Simulation summary

Compound & Case & Theory & Remark & Result \\
\hline
a rearranged form of fluorinated monoclinic HfO2(-111), with F, after replacing 2.3 O per nm² by 2 F each & 1.31 nm² cell & r2SCAN+rVV10 & a rebuilt layer, which a real surface needn't reach; from a provisional projection & average ICOHP of intact back bonds to F and O before modification, for surface Hf that bonds to 1 added F -3.92 eV; ⟨ICOHP⟩ after modification (intact back bonds to F and O, surface Hf with 1 added F) -3.80 eV \\
reconstructed fluorinated rutile TiO$_{2}$(110) surface with terminal and bridging F, after adsorption of 3.5 HF/nm² & 1.15 nm² supercell & r2SCAN+rVV10 & a rebuilt layer, which a real surface needn't reach; from a provisional projection; sensitive to the slab's thickness & average ICOHP of intact back bonds to F and O before modification, for surface Ti that bonds to 1 added F -4.28 eV; ⟨ICOHP⟩ after modification (intact back bonds to F and O, surface Ti with 1 added F) -4.06 eV \\
fluorinated β-Ga$_{2}$O$_{3}$(010) (rearranged, terminal + bridging F) with 0.7 HF/nm² adsorbed & 1.37 nm² supercell & r2SCAN+rVV10 & a rebuilt layer, which a real surface needn't reach; from a provisional projection & average ICOHP of intact back bonds to F and O before modification, for surface Ga that bonds to 1 added F -4.28 eV; ⟨ICOHP⟩ after modification (intact back bonds to F and O, surface Ga with 1 added F) -3.19 eV \\
reconstructed, F-bearing fluorinated wurtzite ZnO(10$\bar{1}$0) surface with 1.5 HF/nm² adsorbed & 1.34 nm² supercell & r2SCAN+rVV10 & a rebuilt layer, which a real surface needn't reach; from a provisional projection & average ICOHP of intact back bonds to F and O before modification, for surface Zn that bonds to 1 added F -1.94 eV; ⟨ICOHP⟩ after modification (intact back bonds to F and O, surface Zn with 1 added F) -1.75 eV \\